Simulation summary

Mn2O6Sc (P-31m, no. 162) by r2SCAN+U -> mean Bader charge (Mn) 2.04 e, mean Bader charge (Sc) 2.19 e, mean Bader charge (O) -1.05 e
gaudefroyite (B3CCa4Mn3O15) by r2SCAN+U -> mean Bader charge (Ca) 1.64 e, mean Bader charge (Mn) 1.84 e, mean Bader charge (B) 2.41 e, mean Bader charge (C) 2.33 e, mean Bader charge (O) -1.44 e
PdAu2F6 (P-1) by r2SCAN+rVV10 -> mean Bader charge (Pd) 1.24 e, mean Bader charge (Au) 1.12 e, mean Bader charge (F) -0.58 e
AlIn2La9 (P4/mmm, no. 123) by r2SCAN -> mean Bader charge (La) 0.56 e, mean Bader charge (In) -1.71 e, mean Bader charge (Al) -1.63 e
NiNpO8Pb2 (Cmmm, no. 65) by r2SCAN+U -> mean Bader charge (Pb) 2.18 e, mean Bader charge (Ni) 1.41 e, mean Bader charge (Np) 2.87 e, mean Bader charge (O) -1.08 e
HfZrMoPt (P4mm) by r2SCAN -> mean Bader charge (Hf) 1.39 e, mean Bader charge (Zr) 1.38 e, mean Bader charge (Mo) -1.05 e, mean Bader charge (Pt) -1.72 e
Y2Ga3Al (Fmmm) by r2SCAN -> mean Bader charge (Y) 1.63 e, mean Bader charge (Ga) -1.35 e, mean Bader charge (Al) 0.78 e
ordered Rb2Te0.5Se0.5 (P4/mmm, no. 123) by r2SCAN+rVV10 -> mean Bader charge (Rb) 0.76 e, mean Bader charge (Te) -1.50 e, mean Bader charge (Se) -1.54 e